Calculated properties

LiCaFeN2 (C2/m) by DFT-r2SCAN → calculated E_g^dir 0.91 eV
Mg2Rh (I4/mmm) by r2SCAN+rVV10 → calculated VBM–CBM gap 0.00 eV
chlorine oxytrifluoride (ClOF3) (P-1) by r2SCAN+rVV10 → average volume per atom 14.2 Å³/atom
Na3Li2IO6 (C2/m) by DFT-HSE06 → calculated VBM–CBM gap 4.22 eV
CoNiSnSb (P3m1) by phonons alone in r2SCAN, at 300 K → electronic mean free path ℓ at T = 300 K calculated with r²SCAN 10.5 nm
full-Heusler DyPd2Pb by DFT-r2SCAN → D_calc 12.14 g/cm^3, E_hull (compound itself excluded from the hull) 19 meV per atom, N(E_F) 0.47 per eV per atom
Sc4O4(OH)3F (Cm) by DFT-r2SCAN → D_calc 3.44 g/cm^3, E_hull (compound itself excluded from the hull) 28 meV per atom, cohesive energy of the solid 5.97 eV/atom
boron nitride (BN) (F-43m) by DD-RSH-CAM → calculated difference between the lowest direct and fundamental band gaps (E_dir − E_g) in DD-RSH-CAM 5.06 eV
RbCu4TeS2 (P4/mmm) by DFT-r2SCAN → net magnetization 0.00 μB/atom
Bi4O7 (Pnma) by r2SCAN, of the electrons alone, at long wavelengths → double refraction 0.213, refractive index n 2.588
LaYSc (R3m) by DFT-r2SCAN → net magnetization 0.00 μB/atom
MgPd2Sn2 (P-3m1) by phonons alone in r2SCAN, at 300 K → electronic mean free path ℓ at T = 300 K calculated with r²SCAN 21.9 nm